Calculated properties

bare β-Si3N4(0001), C atom (bonded to H and 2 C; one of 4 alike) of intact adsorbed ZrCp(NMe2)3, coverage 0.67 per nm² | PBEsol ΔSCF on r2SCAN+rVV10 geometries (remark: its lab check passed, but had no case like this; the surface is metastable, as it has a lower form; partly dissociated, with a bond stretched by over 18%) | binding energy Eb of the carbon 1s level with respect to the vacuum level of the surface without adsorbates (calibrated to one measured line): 289.12 eV
pristine Mo(110), C atom (bonded to H, 2 C and Co; one of 3 alike) of intact adsorbed CoCp2, adsorption density 0.89 nm⁻² | PBEsol ΔSCF on r2SCAN+rVV10 geometries (remark: its lab check passed, but had no case like this; partly dissociated, with a bond stretched by over 18%) | C 1s core-level binding energy relative to EF (calibrated against one experimental peak): 284.20 eV
bare 4H-polytype SiC(11-20), C atom (in CH3; bonded to 3 H, and to Si of the surface) of reacted SiMe3Cl (split into C2H6ClSi (on C and Si) and CH3 (on Si)), adsorption density 0.93 nm⁻² | PBEsol ΔSCF on r2SCAN+rVV10 geometries (remark: its lab check passed, but had no case like this; other products may be lower) | binding energy Eb of the carbon 1s level with respect to the vacuum level of the surface without adsorbates (calibrated to one measured line): 288.85 eV | C 1s BE shift from the substrate signal: 0.75 eV
(001)-oriented anatase TiO2 after surface hydroxylation (4.7 × 10¹⁴ terminal OH groups/cm²), C atom (in C4H13N2Si; bonded to 3 H and N; 2.2 Å above the adsorbate-free surface's top heavy atom) of the adsorbed product of the step O-H* + SiH(NMe2)3 → O-SiH(NMe2)2* + HNMe2, adsorption density 0.78 nm⁻² | PBEsol ΔSCF on r2SCAN+rVV10 geometries (remark: its lab check passed, but had no case like this; the real surface's full reconstruction is left out; the product may have lower forms) | binding energy Eb of the carbon 1s level with respect to the vacuum level of the surface without adsorbates (calibrated to one measured line): 290.72 eV
(100)-oriented Si0.5Ge0.5 in the 2×1 dimer reconstruction with one chemisorbed Cl at every dimer atom, C atom (bonded to 3 H and N; C-N 1.49 Å; one of 2 alike) of intact adsorbed Hf(NMe2)4, adsorption density 0.82 nm⁻² | r2SCAN ΔSCF on r2SCAN+rVV10 geometries (remark: its lab check passed, but had no case like this; one random arrangement of the alloy; at best metastable, as a reacted form is lower) | binding energy Eb of the carbon 1s level with respect to the vacuum level of the surface without adsorbates (calibrated to one measured line): 291.08 eV
bare (110) face of In0.5Ga0.5As, C atom (bonded to O and 2 C) of intact adsorbed hexafluoroacetylacetone (enol), adsorption density 0.69 nm⁻² | r2SCAN ΔSCF on r2SCAN+rVV10 geometries (remark: its lab check passed, but had no case like this; the alloy is an ordered stand-in; less sure, as electrons probably drifted into a level that the hole pulls down) | binding energy Eb of the carbon 1s level with respect to the vacuum level of the surface without adsorbates (calibrated to one measured line): 291.00 eV
amorphous HfO2 with 6.7 OH groups/nm², C atom (bonded to 3 H and C; one of 2 alike) of intact adsorbed HNEt2, adsorption density 0.84 nm⁻² | PBEsol ΔSCF on r2SCAN+rVV10 geometries (remark: its lab check passed, but had no case like this; one small patch, and a learned potential made the glass) | binding energy Eb of the carbon 1s level with respect to the vacuum level of the surface without adsorbates (calibrated to one measured line): 289.60 eV
amorphous SiO2 with a surface fluorine density of 4.1 nm⁻², C atom (bonded to 3 H and N; one of 2 alike) of intact adsorbed HNMe2, adsorption density 0.69 nm⁻² | r2SCAN ΔSCF on r2SCAN+rVV10 geometries (remark: its lab check passed, but had no case like this; one small patch, and a learned potential made the glass; the surface is metastable, as it has a lower form) | binding energy Eb of the carbon 1s level with respect to the vacuum level of the surface without adsorbates (calibrated to one measured line): 292.33 eV
bare (10-10) face of AlN, C atom (in C4H12N2Sn; bonded to 3 H and N; C-N 1.47 Å; one of 2 alike) of reacted Sn(NMe2)4 (split into C4H12N2Sn (on Al and N), C2H6N (on Al and N) and C2H6N (on Al)), adsorption density 0.59 nm⁻² | PBEsol ΔSCF on r2SCAN+rVV10 geometries (remark: its lab check passed, but had no case like this; other products may be lower) | binding energy Eb of the carbon 1s level with respect to the vacuum level of the surface without adsorbates (calibrated to one measured line): 290.28 eV
clean Si(100)-p(2×2) with buckled dimers, C atom (in C8H21N2Si; bonded to N and 3 C; C-N 1.48 Å, C-C 1.53 Å) of reacted SiH2(NHtBu)2 (split into C8H21N2Si (on Si) and H (on Si)), adsorption density 0.42 nm⁻² | HSE06 ΔSCF on r2SCAN+rVV10 geometries (remark: its lab check passed, but had no case like this; other products may be lower) | binding energy Eb of the carbon 1s level with respect to the vacuum level of the surface without adsorbates (calibrated to one measured line): 291.63 eV
bare diamond(100), with symmetric dimers (2×1), C atom (bonded to 2 O and C, and to C of the surface) of intact adsorbed acetic acid, coverage 0.99 per nm² | r2SCAN ΔSCF on r2SCAN+rVV10 geometries (remark: a lower magnetic state wasn't used; at best metastable, as a reacted form is lower) | binding energy Eb of the carbon 1s level with respect to the vacuum level of the surface without adsorbates (calibrated to one measured line): 293.02 eV | C 1s BE shift from the substrate signal: 2.06 eV | ΔBE_initial(C 1s) vs. substrate peak: 1.43 eV | final-state component of the C 1s CLS (referenced to the substrate line): 0.63 eV